Computed values

compound & functional & Im ε_inter at ħω = 3 eV & Im ε_inter at ħω = 5 eV \\
\hline
skutterudite Os₄LaAs₁₂ & DFT-r2SCAN & 19 & 16 \\